## orthorhombic zinc aluminum telluride in Cmc21
DFT (r2SCAN) results
heat of formation: -0.6 eV atom⁻¹

## rhombohedral TiVB4 in R-3m
DFT (r2SCAN) results
heat of formation: -0.9 eV atom⁻¹

## orthorhombic KFeOSe in Ima2
DFT (r2SCAN) results
heat of formation: -1.4 eV atom⁻¹

## monoclinic Mn2Mo3O11 in C2
r2SCAN+U results
heat of formation: -2.0 eV atom⁻¹

## ilmenite silver metaantimonate
r2SCANh results
heat of formation: -1.1 eV atom⁻¹

## Zr6Cd2O in Fm-3m
DFT (r2SCAN) results
heat of formation: -0.7 eV atom⁻¹

## Cs2ZrCl6 in Fm-3m
DFT (PBE) results
heat of formation: -2.1 eV atom⁻¹
experiment: formation enthalpy = -1992 kJ/mol, or -2.294 eV/atom (298 K)

## monoclinic RbTlO in C2/m
hybrid DFT (HSE06) results
heat of formation: -0.9 eV atom⁻¹

## Cs6RbPdTe2 in C2
DFT (PBE) results
heat of formation: -0.6 eV atom⁻¹

## tetragonal strontium gallium tantalate in I4/m
hybrid DFT (HSE06) results
heat of formation: -2.9 eV atom⁻¹

## monoclinic BaReO3N in P21/c
hybrid DFT (HSE06) results
heat of formation: -1.8 eV atom⁻¹

## rhombohedral LaFeI3Cl3 in R3
r2SCAN+rVV10 results
heat of formation: -1.4 eV atom⁻¹

## triclinic BaPd(IO3)4 in P1
DFT (r2SCAN) results
heat of formation: -0.7 eV atom⁻¹

## orthorhombic Y2B3C5 in Pmc21
DFT (PBE) results
heat of formation: -0.4 eV atom⁻¹

## tetragonal BaNi2As2 in I4/mmm
DFT (PBEsol) results
heat of formation: -0.7 eV atom⁻¹

## hexagonal Pt9Cu3B5 in P-62m
DFT (r2SCAN) results
heat of formation: -0.2 eV atom⁻¹

## molybdite (molybdic anhydride)
DFT (r2SCAN) results
heat of formation: -2.0 eV atom⁻¹
experiment: formation enthalpy = -746.1 kJ/mol (298 K)

## NaCuAl2Te4 in I-4
HSEsol results
heat of formation: -0.6 eV atom⁻¹

## Cs2PtP2 in Cmcm
DFT (PBE) results
heat of formation: -0.3 eV atom⁻¹

## MnO(OH) in P1
r2SCAN+U results
heat of formation: -1.7 eV atom⁻¹
experiment: MnO(OH) (monoclinic, P21/c): formation enthalpy = -577 kJ/mol (298 K)

## orthorhombic LiBaSF in Cmcm
hybrid DFT (HSE06) results
heat of formation: -2.6 eV atom⁻¹

## tetragonal RaMn2Bi2 in I4/mmm
DFT (r2SCAN) results
heat of formation: -0.5 eV atom⁻¹

## Pt2Te3 in R-3c
optB86b-vdW results
heat of formation: -0.2 eV atom⁻¹

## tetragonal U2CN in I41/amd
DFT (PBE) results
heat of formation: -0.7 eV atom⁻¹

## monoclinic MnFeCo2P2 in P21/m
DFT (PBE) results
heat of formation: -0.6 eV atom⁻¹

## K4Ca2As2Te in I4/mmm
r2SCAN+rVV10 results
heat of formation: -1.1 eV atom⁻¹

## Na2O2 in P63/mmc
DFT (PBE) results
heat of formation: -1.0 eV atom⁻¹
experiment: Na2O2 (hexagonal, P-62m): formation enthalpy = -513.2 kJ/mol (298 K)

## monoclinic Be2(PO4)F in P21
DFT (r2SCAN) results
heat of formation: -2.8 eV atom⁻¹

## tetragonal LiMnS2 in I41/amd
r2SCAN+rVV10 results
heat of formation: -1.2 eV atom⁻¹

## tetragonal dipotassium cyanamide in I4/mmm
DFT (r2SCAN) results
heat of formation: -0.5 eV atom⁻¹

## triclinic Mo3Si2O13 in P1
DFT (r2SCAN) results
heat of formation: -2.3 eV atom⁻¹

## cubic perovskite strontium nickelate
DFT (r2SCAN) results
heat of formation: -1.7 eV atom⁻¹